| Formula | Space group | Case | Method | Remark | Result |
|---|---|---|---|---|---|
| NiCuAl | Imm2 | (010) surface, 9.8 Å film | DFT-PBEsol | - | electronic DOS in a window of about ±0.2 eV centered on the Fermi energy 0.527 states/eV per atom |
| monoclinic Al4As3F3 | #8 | (010) face, 4.0 Å thick | DFT-PBE | - | surface energy per unit area 0.35 J/m² |
| triclinic Sn2Si4CGe5 | #1 | Bi substitutional on Sn (Bi_{Sn}) (site 1 of 2), 1 of 4 replaced | WC | - | electronic DOS in a window of about ±0.4 eV centered on the Fermi energy 0.154 states/eV per atom |
| cubic ordered AlSb0.75P0.25 | #215 | neutral Sb self-interstitial (Sb_{i}), periodic cell with 32 atoms | DFT-PBEsol | - | calculated largest energy gap near the Fermi level 0.389 eV; calculated energy gap between occupied and unoccupied states 0.000 eV |
| SnGeSi | Cm | (010) surface, 8.3 Å film, hydrogen-capped | revPBE+D3(BJ) | - | VBM depth below vacuum 4.64 eV |
| W2Se3Te | P3m1 | P substituting for Te, 1 in 4 | PBE+D3(BJ) | doubtful: the moment doesn't fit the electron count, so bands are partly filled on this k-mesh | cell spin magnetic moment 0.685 μ_B; largest local spin magnetic moment μ_spin 0.076 μ_B |
| tantalum carbide | - | (001)-cut slab, ca. 9 Å thick | DFT (LDA) | - | work function 3.87 eV |
| Pb2SnSiCl12 | C2 | - | PET-OMAD-S+D3(BJ) (machine-learned potential) | doubtful: the cell and its end members may not have kept one structure | mixing enthalpy with respect to P312 PbSiCl6 and P312 PbSnCl6 -0.291 meV per atom |